Simulation summary

[r2SCAN+rVV10] bare Cu(111), surface Cu atom (bonded to 9 Cu, and to Mo of the adsorbate; 0.1 Å below the adsorbate-free surface's top heavy atom) beside intact adsorbed MoOCl4, coverage 1.14 per nm² (remark: at best metastable, as a reacted form is lower): shortest Cu–Cu bond = 2.40 Å, length of the longest copper–copper bond = 2.55 Å, bond length between surface Cu and adsorbate Mo = 3.08 Å
[r2SCAN with semicore states] amorphous indium gallium oxide with an atomic In:Ga ratio of 1:2, O atom (bonded to 3 Ga at 1.88 to 1.92 Å), pristine structure from quench run 2 (remark: such values missed their lab check; a learned potential made the glass): ¹⁷O QCC (C_Q) = 6.13 MHz
[r2SCAN+rVV10] OSG (SiCOH) with a Si-CH₂-Si to Si-O-Si ratio of 1:3 (Si₃₂C₁₆O₄₈H₃₂ cell), reaction Si-C + H2O → Si-OH + H-C of one molecule with one Si-C bond, attack on Si bonded to 2 O and 2 C, cleaving one typical 1.86 Å bond to C that carries 2 H and 2 Si, at 108°, 110° and 118° to that bond (remark: not checked against measurements; the glass is a bond-switching model): reactant complex energy with respect to the isolated molecule and the empty glass = -0.57 eV
[r2SCAN+rVV10] slab model of the monoclinic HfO₂ (111) surface (P21/c, free-standing, 5 cation layers), NH substituted for O on both faces, 2 per face per 49 Å² cell (remark: the same calculation in HSE06 missed its lab check; sensitive to the arrangement of H; the k-mesh can miss a band edge): E_vac − E_VBM(bulk) averaged over both surfaces = 6.34 eV